Mg-Ga-Al compound MgGa$_2$Al$_2$ [I4/mmm, no. 139], (100) slab, d$_{slab}$ = 8.2 Å by HISS → theoretical band gap 0.0 eV
Ta-W-Ru compound Ta$_5$W$_4$Ru, (110) film, about 9 Å thick, with cobalt in place of the outermost ruthenium by GGA-PBEsol → theoretical band gap 0.0 eV
CrN$_2$ (chromium nitride) [P$\bar{6}$m2, no. 187], neutral vacancy on the chromium sublattice, supercell size: 36 atoms by r²SCAN → mean outward shift of the defect site's first shell of neighbours 0.108 Å, largest shift of a host atom 0.113 Å
GeBi$_4$STe$_6$ [P$\bar{3}$m1, no. 164], selenium at the tellurium position (site 3 of 3), 1 out of 18 by HSE (remark: doubtful: it includes the strain energy of another functional's geometry) → substitution energy -0.2 eV
Sc$_3$As$_2$S [P$\bar{3}$m1, no. 164], (10$\bar{1}$0) slab, d$_{slab}$ = 6.5 Å by optPBE-vdW (remark: doubtful: it includes the strain energy of another functional's geometry) → surface energy 1.9 J/m²
SrPb$_2$F$_6$ (strontium lead fluoride) [Immm, no. 71], (001) slab, d$_{slab}$ = 6.2 Å by HSE → theoretical band gap 5.3 eV
Mn2Fe2Co3 [Imm2], (100) surface, 6.1 Å film by MACE-MPA-0 (machine-learned potential) → surface energy 2.6 J/m²
AgCu6In [P-6m2], Mn substituting for Cu (site 1 of 2), 1 in 18 by GGA-PBEsol → substitution energy 0.6 eV
MnRhCl$_6$ (manganese rhodium chloride) [C2, no. 5], sheet, thickness of 2 layers by PBEsol+DMFT → largest lasting moment of a d shell in the paramagnet 4.060 μB, largest instantaneous moment of a d shell 4.145 μB
CdHgZn$_2$Te$_4$ (cadmium mercury zinc telluride) [P$\bar{4}$m2, no. 115], gallium at the mercury position, 1 out of 4 by SCAN+rVV10 (remark: doubtful: it includes the strain energy of another functional's geometry) → substitution energy 0.5 eV
Pt-Ni compound Pt$_2$Ni$_5$ [I4/mmm, no. 139], (101) slab, d$_{slab}$ = 7.9 Å by GGA-PBEsol → work function 4.9 eV
Ti-Cu-Al compound Ti$_3$Cu$_4$Al$_2$ [P$\bar{3}$m1, no. 164] by GGA-PBEsol → elastic constant C13 69.02 GPa, elastic constant C33 291.6 GPa, elastic constant C44 47.54 GPa, largest spin moment on one atom 0.487 μB, Poisson's ratio (Hill average) 0.313, longitudinal speed of sound in a polycrystal 6.037 km/s
Ti-Rh-Zn-Ga compound TiRh$_4$Zn$_2$Ga [P4/mmm, no. 123] by r²SCAN → density of states within about 0.4 eV of the Fermi level 0.235 states/eV per atom
MgBaAsH [P4/nmm, no. 129] by GGA-PBEsol → theoretical widest gap near the Fermi level 1.116 eV, theoretical gap between filled and empty levels 1.116 eV
Ta-Cu compound TaCu$_5$ [P4/mmm, no. 123], (110) slab, d$_{slab}$ = 7.7 Å by optPBE-vdW → density of states within about 0.2 eV of the Fermi level 0.596 states/eV per atom
TiCoSi (titanium cobalt silicide) [P$\bar{6}$2m, no. 189], cadmium at the silicon position (next to 3 Co and 6 Ti), 1 out of 9 by r²SCAN+SOC (remark: doubtful: the average over energy may be far from the value at the Fermi level itself, and can even change the other way) → density of states within about 0.4 eV of the Fermi level 0.648 states/eV per atom